Simulation summary

R-type InSe bilayer shifted halfway from AbbA BccB to AbbA CaaC stacking, biaxial strain ε = -4%, site order: bottom to top, uppercase = anion by rev-vdW-DF2 (remark: not checked against measurements; sensitive to the choice of valence shells) → relative energy with respect to AbbA BccB stacking 15.27 meV per unit cell, d_int (distance between the layers' facing atomic planes) 3.206 Å